{"compound": "RuCu", "space_group": "R-3m", "method": "MACE-MPA-0 (machine-learned potential)", "E_form [eV atom⁻¹]": 0.3}